Computed values

compound & space group & system & method & remark & apparent carrier density 1/(e·abs(⟨R$_H$⟩)) at 295 K [×10²² cm⁻³] & μ$_{Hall}$/ℓ (T = 295 K, MFP ℓ in nm) [cm²/Vs] \\
\hline
Ca-Cd-Pb compound CaCdPb & P-62m & r2SCAN structure & HSE06 + Boltzmann transport with a constant mean free path & the same calculation in r2SCAN missed its lab check & 0.319 & 3.14 \\
lutetium platinum silicide (LuPtSi) & Pnma & r2SCAN structure, axes b < a < c & r²SCAN with spin–orbit coupling + Boltzmann transport with a constant mean free path & the same calculation in r2SCAN missed its lab check; so anisotropic that a polycrystal's value can lie far from the mean & 2.14 & 1.60 \\
Sr-Au compound SrAu$_2$ & Imma & r2SCAN structure, axes a < b < c & r²SCAN with spin–orbit coupling + Boltzmann transport with a constant mean free path & the same calculation in r2SCAN missed its lab check & 2.03 & 1.56 \\
La-Pd-Ga compound LaPd$_2$Ga & Pnma & r2SCAN structure, axes c < b < a & LAK + Boltzmann transport with a constant mean free path & the same calculation in r2SCAN missed its lab check & 3.01 & 0.881 \\